Calculated properties

- Pt3STe3Se2 (R3, no. 146): rVV10 C33 53.66 GPa, C44 27.53 GPa, maximum phonon frequency at Γ (simulation cell) 232.7 cm^-1, Hill-averaged Poisson ratio 0.277
- Mn3NiN (P-4m2): PBEsol C33 341.6 GPa, C44 74.96 GPa, maximum phonon frequency at Γ (simulation cell) 739.4 cm^-1, largest local magnetic moment (spin contribution) 2.211 μ_B, Hill-averaged Poisson ratio 0.260, isotropic aggregate VP 6.294 km/s
- Ag3TiF7 (R3m): PBEsol C33 108.8 GPa, C44 18.50 GPa, Hill-averaged Poisson ratio 0.405, isotropic aggregate VP 3.987 km/s, transverse sound velocity vt of the polycrystalline aggregate 1.590 km/s, Debye temperature from elastic constants 227.9 K
- Rh3Sc2Mg2 (R-3m, no. 166): PBEsol C33 148.6 GPa, C44 37.52 GPa, Hill-averaged Poisson ratio 0.324, isotropic aggregate VP 5.053 km/s, transverse sound velocity vt of the polycrystalline aggregate 2.577 km/s, Debye temperature from elastic constants 331.2 K
- Ir2Si3 (P-3m1): PBEsol C33 323.8 GPa, C44 73.14 GPa, Drude ħω_p (rms average over x, y and z) 4.769 eV, free-carrier plasma energy in the ab plane 5.340 eV, ωp ∥ c 3.345 eV, (ρλ)_avg over directions 18.21 10⁻¹⁶ Ω m²
- Ag2MgSc3 (P4/mmm, no. 123): HSE06 C33 72.28 GPa, C44 55.92 GPa, Hill-averaged Poisson ratio 0.278, isotropic aggregate VP 4.810 km/s, transverse sound velocity vt of the polycrystalline aggregate 2.668 km/s, Debye temperature from elastic constants 318.9 K
- Ga5PdSc3 (P-62m, no. 189): PBEsol C33 181.0 GPa, C44 87.67 GPa, Hill-averaged Poisson ratio 0.232, isotropic aggregate VP 5.590 km/s, transverse sound velocity vt of the polycrystalline aggregate 3.302 km/s, Debye temperature from elastic constants 423.5 K
- Nb4MoCN4 (P3m1, no. 156): PBEsol C33 784.5 GPa, C44 200.7 GPa, Hill-averaged Poisson ratio 0.237, isotropic aggregate VP 8.594 km/s, transverse sound velocity vt of the polycrystalline aggregate 5.047 km/s, Debye temperature from elastic constants 758.0 K
- AuRuSr2Si2 (P-4m2, no. 115): PBEsol C33 19.05 GPa, C44 32.04 GPa, Drude ħω_p (rms average over x, y and z) 2.892 eV, free-carrier plasma energy in the ab plane 2.800 eV, ωp ∥ c 3.066 eV, (ρλ)_avg over directions 26.32 10⁻¹⁶ Ω m²
- Ni2PdRuGe2 (P4mm, no. 99): PBEsol C33 321.4 GPa, C44 63.77 GPa, Drude ħω_p (rms average over x, y and z) 2.563 eV, free-carrier plasma energy in the ab plane 2.506 eV, ωp ∥ c 2.675 eV, (ρλ)_avg over directions 19.64 10⁻¹⁶ Ω m²
- YLaP2 (P4/mmm, no. 123): PBEsol C33 196.8 GPa, C44 38.56 GPa, Hill-averaged Poisson ratio 0.238, isotropic aggregate VP 5.566 km/s, transverse sound velocity vt of the polycrystalline aggregate 3.263 km/s, Debye temperature from elastic constants 371.3 K
- ZnAg2SiS4 (I-42m, no. 121): PBEsol C33 106.8 GPa, C44 28.70 GPa, Hill-averaged Poisson ratio 0.360, isotropic aggregate VP 4.796 km/s, transverse sound velocity vt of the polycrystalline aggregate 2.244 km/s, Debye temperature from elastic constants 276.4 K